DFT results

HSE run on ferroelectric orthorhombic hafnium dioxide, W_Hf, charge +1, spin 1/2, about C1 symmetry, nucleus: W with 7 O at 1.93 to 2.20 Å, part of the defect and with the most spin (remark: transition-metal guests' couplings missed their lab check; much of the isotropic part may be the PAW potential's error; the PAW potential made test molecules' isotropic parts too large; the electron may be partly the host's own; the orbital term is left out, and may be large; the isotropic part lacks core polarization; in a test radical the isotropic part was over 25% off the all-electron value) finished: isotropic hyperfine parameter a for ¹⁸³W = -177 MHz